Simulation summary

When interstitial H next to interstitial H in HfSiO4 (I41/amd) (charge -1, spin 1/2, about C2 symmetry, nucleus: Si with 4 O at 1.63 to 1.64 Å, 2.22 Å from the atom with the most spin, mean of 2 alike) is calculated with DD-PBE0 on HSE06 geometries (remark: this charge is never the stable one; the isotropic part lacks core polarization), the ²⁹Si Fermi contact term is 8.35 MHz and the A<sub>dip</sub>(²⁹Si) (A∥ = A<sub>iso</sub> + 2A_dip) is -0.91 MHz.
We ran ωB97M-V//ωB97X-D3(BJ) on gaseous nacnac (name: the neutral radical of the N,N'-dimethyl-2,4-pentanediiminato ligand) and found that its N 2p weight in the excess-electron MO of the relaxed anion is 48 %, its C 2p weight in the excess-electron MO of the relaxed anion is 46 %, its H 1s weight in the excess-electron MO of the relaxed anion is 5 % and its root-mean-square orbital radius r<sub>rms</sub> of the excess electron (relaxed anion) is 2.2 Å.
When the gas-phase reaction Rh(dmap)3 + H2 → RhH(dmap)2 + Hdmap (dmap: 1-dimethylamino-2-propoxo) is calculated with ωB97M-V//PBE0-D3(BJ) (remark: not checked against measurements), the heat of reaction at 298 K (ΔH, negative if exothermic) is -16.0 kJ mol⁻¹, the ΔG<sub>r</sub> at 298 K and 1 bar is -53 kJ mol⁻¹, the ΔG<sub>r</sub> at 500 K and 1 bar is -76 kJ mol⁻¹ and the ΔG<sub>r</sub> at 700 K and 1 bar is -98 kJ mol⁻¹.
When AlH<sub>3</sub>(N(CH<sub>3</sub>)<sub>3</sub>) adsorbed on the W (110) facet is calculated with optB88-vdW//rev-vdW-DF2 (remark: the same calculation in rev-vdW-DF2 missed its lab check on binding energies), the free energy of adsorption with harmonic vibrational contributions at 200 °C and 10 Pa is -2.30 eV, the free energy of adsorption with harmonic vibrational contributions at 300 °C and 10 Pa is -2.03 eV and the free energy of adsorption with harmonic vibrational contributions at 400 °C and 10 Pa is -1.76 eV.